Simulation summary

crystal & system & functional & remark & thermochemical threshold at 0 K [eV] \\
\hline
gas-phase ion-pair formation e⁻ + ZrCp(NMe2)3 → Zr(NMe2)3⁺ + Cp⁻ + e⁻ & - & ωB97M-V//ωB97X-D3(BJ) & not checked against measurements & 7.58 \\
gas-phase dissociative ionization e⁻ + B(CH2SiMe3)Cl2 → BCl2 + CH2SiMe3⁺ (rearranged) + 2 e⁻ & - & B2GP-PLYP-D3(BJ)//ωB97X-D3(BJ) & not checked against measurements & 11.06 \\
dissociative attachment process e + V(O)H$_{2}$ → O + VH$_{2}$⁻ in the gas phase & - & PBE0-D3(BJ)//ωB97X-D3(BJ) & not checked against measurements & 5.24 \\
electron-induced heterolytic dissociation As(SiH$_{3}$)$_{2}$ → As(SiH$_{3}$)⁻ + SiH$_{3}$⁺ in the gas phase & - & B2GP-PLYP-D3(BJ)//ωB97X-D3(BJ) & not checked against measurements & 9.17 \\
gas-phase dissociative ionization e⁻ + PH2(vinyl) → PH2⁺ + C2H3 + 2 e⁻ & - & PBE0-D3(BJ)//ωB97X-D3(BJ) & not checked against measurements & 13.36 \\
Sb(CF$_{3}$)⁻ formation through loss of neutral CF$_{3}$ in DEA to gaseous Sb(CF$_{3}$)$_{2}$ & - & PBE0-D3(BJ)//ωB97X-D3(BJ) & not checked against measurements & 0.30 \\
gas-phase dissociative ionization e⁻ + GeMeBr → GeBr + CH3⁺ + 2 e⁻ & - & B2GP-PLYP-D3(BJ)//ωB97X-D3(BJ) & not checked against measurements & 12.41 \\
the gas-phase ion-pair formation e⁻ + InMe(OSiMe3) → InMe⁺ + OSiMe3⁻ + e⁻ & - & B2GP-PLYP-D3(BJ)//ωB97X-D3(BJ) & not checked against measurements & 7.11 \\
gas-phase ion-pair formation e⁻ + InCl2(StBu) → InCl2⁻ + StBu⁺ (rearranged) + e⁻ & - & ωB97M-V//ωB97X-D3(BJ) & not checked against measurements & 5.93 \\
the gas-phase dissociative electron attachment e⁻ + Co(SiCl3)(CO)2 → Co(CO)2 + SiCl3⁻ & - & PBE0-D3(BJ)//ωB97X-D3(BJ) & not checked against measurements; the double hybrid and the other functionals disagree; a ground state's spin is unsure & -0.63 \\
electron-impact fragmentation of SiFBr$_{2}$I gas into the cation SiFBr$_{2}$⁺ and the atomic anion I⁻ & - & PBE0-D3(BJ)//ωB97X-D3(BJ) & not checked against measurements & 8.10 \\
gas-phase dissociative ionization e⁻ + GaMe2(NCO) → GaMe(NCO)⁺ + CH3 + 2 e⁻ & - & ωB97M-V//ωB97X-D3(BJ) & not checked against measurements & 10.12 \\
gas-phase dissociative ionization e⁻ + HfCp(NH2) → Hf(NH2)⁺ + Cp + 2 e⁻ & - & B2GP-PLYP-D3(BJ)//ωB97X-D3(BJ) & not checked against measurements & 10.69 \\
the gas-phase dissociative electron attachment e⁻ + COI2 → CI2⁻ + O & - & PBE0-D3(BJ)//ωB97X-D3(BJ) & not checked against measurements & 5.09 \\
the gas-phase ion-pair formation e⁻ + Hf(OMe)4(NHMe2) → Hf(OMe)3(NHMe2)⁺ + OCH3⁻ + e⁻ & - & ωB97M-V//ωB97X-D3(BJ) & not checked against measurements & 7.61 \\
the gas-phase ion-pair formation e⁻ + BCl2(PH3) → BCl2⁻ + PH3⁺ + e⁻ & - & B2GP-PLYP-D3(BJ)//ωB97X-D3(BJ) & not checked against measurements & 9.32 \\
gas-phase dissociative ionization e⁻ + SbCl2(OEt) → SbCl2 + OEt⁺ (rearranged) + 2 e⁻ & - & r²SCAN-D4//ωB97X-D3(BJ) & not checked against measurements & 9.36 \\
gas-phase electron-impact dissociative ionization e + SiCl$_{2}$I$_{2}$ → SiClI$_{2}$⁺ + Cl + 2e & - & r²SCAN-D4//ωB97X-D3(BJ) & not checked against measurements & 11.76 \\
the gas-phase dissociative electron attachment e⁻ + GeCl2(NEt2) → GeCl2 + NEt2⁻ & - & ωB97M-V//ωB97X-D3(BJ) & not checked against measurements & 0.47 \\
the gas-phase dissociative electron attachment e⁻ + Hf(NMe2)(OH)3 → Hf(OH)3⁻ + NMe2 & - & r²SCAN-D4//ωB97X-D3(BJ) & not checked against measurements & 3.39 \\
the gas-phase dissociative electron attachment e⁻ + Cr(acac) → Cr + acac⁻ & acac: acetylacetonato & B2GP-PLYP-D3(BJ)//ωB97X-D3(BJ) & not checked against measurements & 0.81 \\
dissociation of an isolated SnH$_{3}$Br molecule into SnH$_{3}$ and Br⁻ upon capture of a free electron & - & r²SCAN-D4//ωB97X-D3(BJ) & not checked against measurements & 0.06 \\
dissociation of an isolated TiCl$_{2}$(OH)$_{2}$ molecule into TiCl(OH)$_{2}$ and Cl⁻ upon capture of a free electron & - & PBE0-D3(BJ)//ωB97X-D3(BJ) & not checked against measurements & 0.49 \\
gas-phase dissociative ionization e⁻ + GaMe2(NiPr2) → GaMe(NiPr2) + CH3⁺ + 2 e⁻ & - & r²SCAN-D4//ωB97X-D3(BJ) & not checked against measurements & 13.16 \\